{"compound": "the gas-phase dissociation AlH2 → AlH + H", "method": "B2GP-PLYP-D3(BJ)//ωB97X-D3(BJ)", "remark": "not checked against measurements", "bond dissociation energy at 0 K [eV]": 2.04}
{"compound": "isolated neutral Ru–Rh diatomic system", "system": "lowest state found, E(AB) − E(A) − E(B)", "method": "scalar-relativistic MP2", "remark": "not checked against measurements", "interaction energy (0.9 Å apart) [eV]": 316.2, "interaction energy (1 Å apart) [eV]": 187.0, "interaction energy (1.1 Å apart) [eV]": 110.7, "interaction energy (1.2 Å apart) [eV]": 64.62, "interaction energy (1.3 Å apart) [eV]": 36.32}
{"compound": "the reaction CH3CH2CH3* → CH3CH2CH2* + H* on Ru(10-15)", "method": "r²SCAN+rVV10//rev-vdW-DF2", "remark": "not checked against measurements", "reaction energy (each species adsorbed separately) [eV]": -0.38}
{"compound": "bare Co(0001) versus methylated amorphous SiO2 (SiOCH model) with 2.8 Si-CH3 per nm² and 1.4 OH per nm²", "system": "initial uptake of bis(ethylcyclopentadienyl)ruthenium after the inhibitor ethanol (100 Pa; a layer with a one-molecule gap in each cell wherever it stays), 10 Pa precursor partial pressure", "method": "transition-state theory on r²SCAN+rVV10 (no better than guessing on published processes)", "remark": "this method missed its lab check on sticking probabilities; first steps on ideal surfaces, not a film's selectivity; one patch of a glass that a learned potential made; the limits are for a further step that takes 1 s or no time; the slab may have a lower form; this approach missed its lab check on selectivity; uptake on Co(0001) is rough; uptake on SiOCH is rough", "lower limit of log10 of the uptake rate on Co(0001) over that on SiOCH (150 °C)": 4.4, "upper limit of log10 of the uptake rate on Co(0001) over that on SiOCH (150 °C)": 8.3}
{"compound": "zinc-blende Si0.5Ge0.5", "space_group": "F-43m", "system": "Sn(Ge)-V(Si) complex, an ordered alloy, charge -2, atom: Si with 3 Ge at 2.40 to 2.44 Å and 1 Sn at 2.74 Å, 2.3 Å from the defect", "method": "r²SCAN ΔSCF", "remark": "such values missed their lab check; one k-point can split like atoms by about 0.3 eV; the frozen core may make Si's shifts 10 to 20% too large", "core-level Si 2p binding-energy shift (relative to the perfect crystal) [eV]": -0.91, "initial-state part of the Si 2p shift (relative to the perfect crystal) [eV]": -0.75, "final-state (screening) part of the Si 2p shift (relative to the perfect crystal) [eV]": -0.16}
{"compound": "bixbyite In2O3", "space_group": "Ia-3", "system": "S(O) defect, net spin moment: 0 μB for charge +6, 1 μB for charge +5", "method": "HISS", "remark": "it has rearranged away from the named sites; the same atoms are lower as another defect; one charge is never the lowest (negative U); an unsure charge correction", "mass-weighted displacement ΔQ between the charge states (+6/+5) [amu^½ Å]": 7.29, "largest displacement of an atom between the charge states (+6/+5) [Å]": 1.03}
{"compound": "amorphous InGaZnO4 (cooled at 270 K/ps)", "system": "O atom (neighbours Ga at 1.90 Å (which has 4 O), Ga at 1.95 Å (4 O), Zn at 2.09 Å (4 O), In at 2.27 Å (2 O); 2.98 Å from the defect) at an O vacancy holding one H (charge -1; as H on metal; the missing O was bonded to 2 In and 2 Zn; nearest metals Zn at 1.7 Å, Zn at 1.9 Å, In at 2.7 Å, In at 2.7 Å and Ga at 3.2 Å)", "method": "LAK ΔSCF on r²SCAN geometries", "remark": "not checked against measurements; a learned potential made the glass; metals trap two of the electrons, and in HSE06 such forms are almost never as stable as charge +1; includes a lasting rearrangement of the glass; without the cell's charged background, about 0.2 eV higher per unit of positive charge", "core-level O 1s binding-energy shift (relative to its element's mean in the defect-free film) [eV]": 0.78}
{"compound": "aqueous-phase Si–N bond breaking by H3PO4 in silicon nitride modeled by the Si(NHSiH3)2F-NHSiH3 cluster", "system": "3 added explicit waters, c(etchant) = 1 mol/L, along the associative path", "method": "ωB97M-V/C-PCM//B3LYP-D4", "remark": "this method missed its lab check", "Gibbs energy of the third transition state relative to the separated reactants (Si-N breaks, 25 °C) [kJ/mol]": 12.4, "Gibbs energy of the product complex relative to the separated reactants (25 °C) [kJ/mol]": -26.3}